Calculated properties

crystal, symmetry, method, remark, calculated E_gap [eV]
NaNi2O4, Pc, r2SCAN, -, 0.38
LuPt2Si, Pnma, PBEsol, -, 0.00
Ca3MoO6, R-3, HSE06, -, 4.11
BaLa2O4, Fd-3m, HSE06, -, 4.86
ordered Sc0.5Al0.5N, Pna21, HSE06, -, 4.32
DyNi4P3, P4/mmm, r2SCAN, 4f levels left out, 0.00
ZnAl2GeN4, Pmn21, G0W0 with spin-orbit coupling, -, 4.84
Ca5Sb2Te2, C2/m, G0W0 with spin-orbit coupling, -, 1.29